Computed values

## K2Zn3AcF12 (R-3m, No. 166)
HSE06 results
sizes of the largest moments within atomic spheres (Zn): 0.10 μB

## FeC6H2O4N2·2H2O (P-1, No. 2)
r2SCAN+rVV10 results
elastic constant (C45): -7.8 GPa
elastic constant (C46): -6.2 GPa
elastic constant (C56): 7.5 GPa

## NpH3 (P63/mmc)
r²SCAN results
volume: 10.3 Å³ per atom

## Ti11Rh9Pt4 (Cmmm, No. 65)
r²SCAN results
states at the Fermi level: 0.51 per eV per atom

## Sn2TeBr2 (R-3m, No. 166)
r2SCAN+rVV10 results
quadrupole coupling size (Br): 28.3 MHz
highest NQR line (Br): 14.1 MHz

## La5IrIn2 (Pbam, No. 55)
r²SCAN results
states at the Fermi level: 0.94 per eV per atom

## KMgScS3 (P21/m)
HSE06 results
calculated least direct gap: 3.26 eV
calculated band gap with spin-orbit coupling: 3.26 eV

## NiCuSb4 (P21/c, No. 14)
r²SCAN results
colour CIELAB (L*): 86
colour CIELAB (a*): 0.00
colour CIELAB (b*): 0.00
colour CIELAB (C*): 0.00

## C18H19N (C2, No. 5)
r2SCAN+rVV10 results
bulk modulus: 11 GPa

## CrSi4O10 (P-1, No. 2)
r2SCAN+U results
energy above hull: 95 meV/atom
density: 2.34 g/cm³

## Pd4In3Sn (Im-3m, No. 229)
r²SCAN results
interband ε2 (3 eV): 8.8
interband ε2 (5 eV): 8.2

## YSc4Mg5 (P4/mmm)
r²SCAN results
mean Bader basin volume (Y): 23.4 Å³
mean Bader basin volume (Sc): 18.6 Å³
mean Bader basin volume (Mg): 28.8 Å³

## HoHg3 (P63/mmc, No. 194)
r²SCAN results
interband ε2 (0.5 eV): 106
interband ε2 (0.75 eV): 62
interband ε2 (1 eV): 49
interband ε2 (1.25 eV): 34
interband ε2 (1.5 eV): 27
interband ε2 (2 eV): 13

## Y3CuTe2 (C2/m, No. 12)
r2SCAN+rVV10 results
elastic constant (C11): 96.8 GPa
elastic constant (C12): 41.4 GPa
elastic constant (C13): 49.0 GPa
elastic constant (C22): 94.3 GPa
elastic constant (C23): 51.0 GPa
elastic constant (C33): 92.0 GPa

## Bi2Cu2ZrO4Se2 (I4/mmm)
r²SCAN results
distance to the next valence band: 0.40 eV

## ZrTaCN (R3m, No. 160)
r²SCAN results
volume: 11.7 Å³ per atom